Simulation summary

| formula | space group | case | method | remark | result |
|---|---|---|---|---|---|
| amorphous phosphosilicate with a 1:8 phosphorus-to-silicon atom ratio (represented by Si32P4O74) | - | reaction P-O + HF → P-F + H-O of one molecule with one P-O bond, at one 1.58 Å bond picked for a low transition state, with the attacked P bonded to 4 O, and the leaving O to 2 P at an angle of 132° to the bond | PBE0-D3(BJ) on r²SCAN+rVV10 geometries | the glass is a bond-switching model; the molecule is no longer intact at the start | calculated Eg (supercell, Γ, pre-reaction complex) 7.66 eV |
| hydrogenated amorphous silicon carbonitride (SiCN:H) with 21% H (modelled as Si46N32C26H28) | - | one HF molecule, at one cell's lowest site, centred 2.22 Å from the nearest atom of the undisturbed glass, closest contact H to N 1.60 Å, at rest | r²SCAN+rVV10 | the glass is a bond-switching model; for the intact gas, which may also react with the glass | net Bader charge on the molecule -0.10 e; bond length of the molecule 0.999 Å; maximum host-atom displacement 0.42 Å; strain energy E_strain of the host glass 0.13 eV |
| wurtzite AlN with In on 4.17% of the cation sites and Y on 4.17% of the cation sites | - | stress-free, one quasi-random Al44In2Y2N48 cell, single domain | r²SCAN+rVV10 | - | clamped-ion piezoelectric stress constant e33 -0.47 C/m2; piezoelectric tensor component e33, internal-displacement contribution 2.03 C/m2; clamped-ion elastic stiffness constant c33 449 GPa |
| bare, unpassivated (0001) surface of the α polymorph of Al2O3 | - | O atom (bonded to C, and to Al of the surface; accepting an H bond from O) of intact adsorbed hexafluoroacetylacetone (enol), coverage 0.73 per nm² | HSE06 ΔSCF on r²SCAN+rVV10 geometries | its lab check passed, but had no case like this; at best metastable, as a reacted form is lower; a bond of the surface opens | oxygen 1s ionisation energy referred to the adsorbate-free surface's vacuum level after calibration against a single measured line 537.36 eV; O 1s core-level shift with respect to the substrate line 2.12 eV |
| amorphous InGaZnO4 of low density (5.24 g/cm³) | - | O atom (bonded to 3 In; 3.96 Å from the defect) at interstitial H (charge -1; as H on metal; nearest metals Zn at 1.8 Å, In at 1.9 Å, Zn at 2.7 Å, Ga at 2.7 Å and In at 2.8 Å) | HSE06 on r²SCAN geometries | such values missed their lab check; a learned potential made the glass; usually not the lowest form at this charge; includes a lasting rearrangement of the glass | ¹⁷O quadrupolar coupling constant C_Q 5.33 MHz |
| cubic AuAl2 | Fm-3m | fluorite-type structure, in tension along [100], other stresses relaxed | r²SCAN | - | interatomic distance for the most elongated Al–Al neighbor pair under 0% tensile strain 3.003 Å; interatomic distance for the most elongated Al–Al neighbor pair under 1% tensile strain 3.033 Å; interatomic distance for the most elongated Al–Al neighbor pair under 2.5% tensile strain 3.078 Å; interatomic distance for the most elongated Al–Al neighbor pair under 5% tensile strain 3.153 Å; interatomic distance for the most elongated Al–Al neighbor pair under 7.5% tensile strain 3.228 Å; interatomic distance for the most elongated Al–Al neighbor pair under 10% tensile strain 3.303 Å |
| splitting of BH2OC(CH3)(CHC(CH3)(O))* on Ir(211) into co-product adsorbates acetylacetonate (acac*) and BH2* | - | acac: acetylacetonate | harmonic transition-state theory on r²SCAN+rVV10//rev-vdW-DF2 | the same calculation in rev-vdW-DF2 missed its lab check on barriers; a bond is so stretched that an adsorbate may be little more than its pieces; the barrier may be far too high, as the path may not begin at the reactant's lowest pose; the saddle is mainly another motion than the bond's breaking; further bonds break past the saddle | log10 of the forward rate coefficient in s⁻¹ at 200 °C 4.6; log10 of the forward rate coefficient in s⁻¹ at 300 °C 6.0; log10 of the forward rate coefficient in s⁻¹ at 400 °C 6.9 |
| m-HfO2 | - | V_O, charge +1, spin 1/2, on the O site with 3 Hf at a mean 2.08 Å, about C1 symmetry, nucleus: Hf with 6 O at 2.03 to 2.22 Å, 3.44 Å from the atom with the most spin | r²SCAN on HSE06 geometries | hardly checked against measurements for such a metal; the orbital term is left out, and may be large; the isotropic part lacks core polarization | ¹⁷⁷Hf isotropic hyperfine parameter a_iso 60.7 MHz; axial hyperfine constant b of hafnium-177 with A∥ = a + 2b 8.52 MHz |
| conversion of adsorbed AlH3I and adsorbed TaI4 into adsorbed TaHI4 and adsorbed AlH2I on Al-terminated Al3Ta(110) | - | - | RPBE//rev-vdW-DF2 | this method puts whole depositions too far uphill | reaction energy at infinite separation of the adsorbed species -0.05 eV |
| the gas-phase reaction Si(CH3)2(N(CH3)2)2 + cyclo[NHSiH2NHSiH2] → Si(CH3)2(N(CH3)2)(NHSiH2NHSiH2N(CH3)2) | - | second reactant: a molecular model of a silazane ring of two Si; surface modeled: silicon nitride | ωB97X-D3(BJ) | - | Si–N bond distance (reacting bond, first reactant) 1.73 Å; Mayer bond order of the reacting Si-N bond in the first reactant 1.09; Hirshfeld atomic charge on silicon in reactant 1 0.43 e |
| orthorhombic LaNi2In | Pmma | r2SCAN structure, axes b < a < c | r²SCAN | - | average Fermi velocity 4.62 ×10⁵ m/s |
| Si in place of one Co atom in the top plane of the ferromagnetic Co(0001) surface | - | - | rev-vdW-DF2 | this method missed its lab check on pure metals | energy to replace one cobalt atom with silicon, using solid silicon and ferromagnetic solid cobalt as reservoirs -1.46 eV; energy change on moving the impurity to this site from an equivalent site 4.0 Å below the surface -0.52 eV |